DFT results

We ran DFT (r2SCAN) on the scandium titanium silicide ScTiSi2 (Amm2) and found that its interband ε2 (0.5 eV) is 33, its interband ε2 (0.75 eV) is 32, its interband ε2 (1 eV) is 28, its interband ε2 (1.25 eV) is 24, its interband ε2 (1.5 eV) is 19 and its interband ε2 (2 eV) is 16.